According to DFT-PBEsol, wurtzite AlN alloyed with Mg and Si at 8.33% and 8.33% of the cation sites, respectively ((0001) film, +2% epitaxial strain, one Al40Mg4Si4N48 SQS supercell) (remark: not checked against measurements) has a longitudinal bulk acoustic wave velocity along the c axis, open circuit of 10.10 km/s.

At the DFT-r2SCAN level, wurtzite Zn0.67Mg0.33O in which Li replaces 8.33% of the cations and 4.17% of the O sites are left vacant for charge compensation (0 GPa, Zn28Mg16Li4O46 quasirandom supercell, single configuration) (remark: not checked against measurements) shows a longitudinal bulk acoustic wave velocity along the c axis, open circuit of 6.61 km/s.

At the DFT-PBEsol level, wurtzite AlN alloyed with Mg and Ti at 16.7% and 16.7% of the cation sites, respectively ((0001) film, +2% epitaxial strain, one Al32Mg8Ti8N48 SQS supercell) (remark: not checked against measurements) shows a longitudinal bulk acoustic wave velocity along the c axis, open circuit of 8.42 km/s.

At the DFT-r2SCAN level, wurtzite GaN alloyed with Zn and Si at 4.17% and 4.17% of the cation sites, respectively (0 GPa, Ga44Zn2Si2N48 quasirandom supercell, single configuration) (remark: not checked against measurements) shows a longitudinal bulk acoustic wave velocity along the c axis, open circuit of 8.20 km/s.

According to DFT-r2SCAN, wurtzite AlN alloyed with Zn and Zr at 16.7% and 16.7% of the cation sites, respectively ((0001) film, -1% epitaxial strain, one Al32Zn8Zr8N48 SQS supercell) (remark: not checked against measurements) has a longitudinal bulk acoustic wave velocity along the c axis, open circuit of 8.58 km/s.

At the DFT-HSE06 level, wurtzite GaN alloyed with Zn and Ta at 33.3% and 16.7% of the cation sites, respectively (0 GPa, Ga24Zn16Ta8N48 quasirandom supercell, single configuration) (remark: not checked against measurements) shows a longitudinal bulk acoustic wave velocity along the c axis, open circuit of 6.10 km/s.

According to r²SCAN+rVV10, wurtzite AlN alloyed with B and Y at 4.17% and 4.17% of the cation sites, respectively (0 GPa, Al44B2Y2N48 quasirandom supercell, single configuration) has a longitudinal bulk acoustic wave velocity along the c axis, open circuit of 10.73 km/s.

According to DFT (LDA), wz-GaN with a cation-site B concentration of 4.17% (0 GPa, Ga46B2N48 quasirandom supercell, single configuration) (remark: not checked against measurements) has a longitudinal bulk acoustic wave velocity along the c axis, open circuit of 8.26 km/s.

At the DFT-r2SCAN level, wz-AlN with a cation-site Sc concentration of 33.3% ((0001) film, +3% epitaxial strain, one Al32Sc16N48 SQS supercell) (remark: not checked against measurements) shows a longitudinal bulk acoustic wave velocity along the c axis, open circuit of 8.39 km/s.

At the DFT-PBEsol level, wurtzite AlN with Zn on 12.5% of the cation sites and Mo on 4.17% of the cation sites (stress-free, one quasi-random Al40Zn6Mo2N48 cell) (remark: the gap is narrow, which makes responses unsure) shows a longitudinal bulk acoustic wave velocity along the c axis, open circuit of 9.28 km/s.

At the DFT (LDA) level, wz-AlN with a cation-site Gd concentration of 16.7% ((0001) film, 0% epitaxial strain, one Al40Gd8N48 SQS supercell) (remark: not checked against measurements) shows a longitudinal bulk acoustic wave velocity along the c axis, open circuit of 8.32 km/s.

According to DFT-r2SCAN, wz-BeO with a cation-site Mg concentration of 16.7% (0 GPa, Be40Mg8O48 quasirandom supercell, single configuration) (remark: not checked against measurements) has a longitudinal bulk acoustic wave velocity along the c axis, open circuit of 11.07 km/s.